crystal, space group, functional, volume [Å³ per atom]
orthorhombic Bi1 In2 Sn2, #63, r²SCAN, 29.1
hexagonal Mn2 Sb1 Te1, #187, r²SCAN, 23.4